Computed values

At the BEEF-vdW on rescaled rev-vdW-DF2 geometries level, Ru in place of one Si atom 4.9 Å below the Ni/Si-terminated NiSi(111) surface (axes b < a < c) (remark: the same calculation in rev-vdW-DF2 missed its lab check on pure metals) shows a formation energy of substitutional Ru on the Si site (referenced to the elemental solids) of 2.16 eV.

At the r2SCAN+rVV10 on rescaled rev-vdW-DF2 geometries level, Si in place of one Ti atom 1.3 Å below the Al-terminated γ-TiAl(110) surface (indices of the four-atom cell) (remark: the same calculation in rev-vdW-DF2 missed its lab check on pure metals; the slab may have a lower magnetic state) shows a formation energy of substitutional Si on the Ti site (referenced to the elemental solids) of -0.09 eV and a segregation energy E_seg with respect to the same type of site at a depth of 4.2 Å (negative if this site is favoured) of -0.19 eV.